Simulation summary

Crystal & Space group & System & Theory & Remark & Result \\
\hline
AlTaO$_{4}$ (001) & C2/m & - & r²SCAN+rVV10 & - & surface energy 1.11 J m⁻² \\
Mg8ZnSe9 & P3m1 & - & r²SCAN+rVV10 & - & calculated VBM–CBM gap 2.25 eV \\
rock-salt ZnO & - & - & HSE06 with spin-orbit coupling where it matters, at 300 K & - & electron density-of-states effective mass (HSE06) 0.23 m_0 \\
CsRb$_{3}$Ba$_{4}$Zr$_{4}$Nb$_{4}$O$_{24}$ & P$\bar{4}$3m & - & DFT (r2SCAN) & - & ΔH$_{f}$ -3.15 eV atom⁻¹ \\
orthorhombic LaYO3 & Pnma & (011) surface & DFT (r2SCAN) & - & surface energy 1.32 J m⁻² \\
ordered Mg$_{0.75}$Zn$_{0.25}$S (210) & Pmn2$_{1}$ & - & DFT (r2SCAN) & - & surface energy 0.59 J m⁻² \\
NaSr$_{4}$SiS$_{4}$ & Ccce & - & DFT (r2SCAN) & - & density 3.28 g/cm^3; energy relative to competing phases 25 meV per atom; energy of cohesion 4.43 eV atom⁻¹ \\
Be2SnSiAs4 & P2221 & - & hybrid DFT (HSE06) & - & calculated VBM–CBM gap 1.36 eV \\
LaWB$_{4}$ (131) & Cmmm & - & r²SCAN+rVV10 & - & E$_{vac}$ − E$_{F}$ 3.61 eV \\
Cd$_{19}$Te$_{15}$Se$_{4}$ & P3 & Cu interstitial ($\mathrm{Cu_{i}}$) & r²SCAN+rVV10 & may include the filling of a band & Cu binding energy (one added atom) -0.97 eV \\
CsSc9Ir8Pt4Al5Te2 & Pmmm & - & DFT (r2SCAN) & - & ΔH$_{f}$ -1.15 eV atom⁻¹ \\
SrNiO$_{2}$ (011) & P2$_{1}$2$_{1}$2$_{1}$ & spin-unpolarized & DFT (r2SCAN) & - & surface energy 0.82 J m⁻² \\